First-principles data

DFT-PBEsol gives TaNbN2 (space group P321, #150) a V/N of 11 Å^3/atom.
revPBE predicts that MgCdSeS (space group Pc, #7) (2/2 SL) has a V/N of 27 Å^3/atom.
PBE+D3(BJ) gives a sheet of WSTe (two layers, parallel, S over W) (remark: doubtful) an ionization potential of 3.2 eV.
DFT (LDA) gives a sheet of PtTe (two layers, parallel, Te over Te) a density of states within about 0.2 eV of the Fermi energy of 0.554 states/eV per atom and an interlayer binding energy of the bilayer of 0.382 J/m2.
DFT-PBE gives ZrTiNb2Si4 (space group Pmmm, #47) (1/1 SL) a crystal density of 5.620 g/cm³, an average distance from each atom to its closest neighbor of 2.613 Å, a lattice constant a of 3.662 Å, a cell length b of 4.660 Å, a cell length c of 7.572 Å and a mean nearest-neighbour (NN) distance of titanium for a coordination number of 12 of 2.840 Å.
PET-MAD-S 1.6 (machine-learned potential) gives Zr2TaTiSi4 (space group Pm, #6) (1/1 SL) a V/N of 16 Å^3/atom.
DFT (r2SCAN) gives La2Br3Cl3 (space group P-3, #147) (2/2 SL) a V/N of 29 Å^3/atom.
DFT-PBEsol predicts that defect chalcopyrite HgGa2S4 (space group I-4, #82) has a ΔH_f of -0.6 eV per atom.
DFT-PBEsol predicts that InGaS2 (space group Pmn2_1, #31) has a ΔH_f of -0.6 eV per atom.
DFT-PBEsol predicts that TaNbMo2As4 (space group Pm) (1 + 1 superlattice) has a density of states within about 0.4 eV of the Fermi energy of 0.560 states/eV per atom.
DFT-PBEsol predicts that FePtNi2 (space group P2/m, #10) (remark: doubtful: it includes the strain energy of another functional's geometry) has a ΔH_f of -0.1 eV per atom.
SevenNet-0 (machine-learned potential) gives AuPbO2 (space group P63/mmc) a ΔH_f of -0.6 eV per atom.